We ran PBE+U on Bi2CoNiO6 (space group C2/c, no. 15) and found that its unit cell dimension a is 9.510 Å, its lattice constant b is 5.403 Å, its cell parameter along the c axis is 9.650 Å and its β (conventional cell) is 108.1 °.
We ran PBE+D3(BJ) on CS2Ti2 (space group I4/mmm, no. 139) (at 6 GPa) and found that its unit cell dimension a is 4.021 Å, its cell parameter along the c axis is 9.221 Å, its mass density is 3.828 g/cm3, its average nearest-neighbor distance is 2.207 Å, its shortest C–neighbor distance in the first coordination shell is 2.011 Å and its longest C–X distance (X = first-shell neighbor) is 2.011 Å.